{"compound": "isolated C adatom on W(211)", "method": "r2SCAN+rVV10", "remark": "this method missed its lab check on barriers; the program warned about an electronic state; the slab's magnetism may be an artefact", "Ed (hopping, easiest direction) [eV]": 0.810, "Ed (hopping, second easiest direction) [eV]": 1.030}
{"compound": "single W adatom on a coherently strained Ag bilayer on a substrate of Ru(0001)", "method": "DFT-PBEsol", "remark": "not checked against measurements; the adatom is metastable, as it's lower once it enters or rearranges the surface; it may sink or react before it hops; the adatom is partly embedded, or the surface buckles under it; the added element's arrangement is assumed", "Ed (hopping, easiest direction) [eV]": 0.084}
{"compound": "isolated Os adatom on Hf(0001)", "method": "RPBE", "remark": "the same calculation in r2SCAN+rVV10 missed its lab check on barriers; the slab's magnetism may be an artefact", "Ed (hopping, easiest direction) [eV]": 0.293}
{"compound": "single cobalt adatom on the (100) surface of copper with quarter-monolayer nitrogen coverage", "method": "RPBE", "remark": "not checked against measurements; the adatom is metastable, as it's lower once it enters or rearranges the surface; the added element's arrangement is assumed", "Ed (hopping, easiest direction) [eV]": 0.406}
{"compound": "a single Ga adatom on Au(100)", "method": "r2SCAN+rVV10", "remark": "this method missed its lab check on barriers", "Ed (hopping, easiest direction) [eV]": 0.587}
{"compound": "a single Ga adatom on monolayer MoSe2", "method": "HSE06//r2SCAN+rVV10", "remark": "the same calculation in r2SCAN+rVV10 missed its lab check on barriers", "Ed (hopping, easiest direction) [eV]": 0.215}